First-principles data

When K3Cu4Se4 in C2/m is calculated with r²SCAN, the net magnetic moment is 0.00 μB per atom.
When bismuth tantalate in I41/a is calculated with r²SCAN, the net magnetic moment is 0.00 μB per atom.
When MgSnTeO6 in P312 is calculated with GGA-PBE, the net magnetic moment is 0.00 μB per atom.
When KCaCl3 in Pm-3m is calculated with HSE, the net magnetic moment is 0.00 μB per atom.
When AsOBr in C2 is calculated with r2SCAN+rVV10, the net magnetic moment is 0.00 μB per atom.
When ReIrP in F-43m is calculated with GGA-PBEsol, the net magnetic moment is 0.00 μB per atom.
When BaSbO2Cl in Cmcm is calculated with HSE06+D3, the net magnetic moment is 0.00 μB per atom.
We ran PBE0 on ScAlCO in P63mc and found that its net magnetic moment is 0.00 μB per atom.